Calculated properties

According to HSE06, Ac₂CoMnO₆ (No. 225) has a highest Mn on-site moment magnitude within atom-centered spheres of 2.76 μ_B and a highest Co on-site moment magnitude within atom-centered spheres of 2.53 μ_B. According to r2SCAN, MnCoAlSi (No. 47) has a DOS at the Fermi level of 0.34 per eV per atom. According to r2SCAN, Ac₆PuO₁₂ (No. 148) has a saturation magnetization of 0.067 T. At the r2SCAN level, CaPd₅Bi₂ (No. 71) shows a DOS at the Fermi level of 0.47 per eV per atom.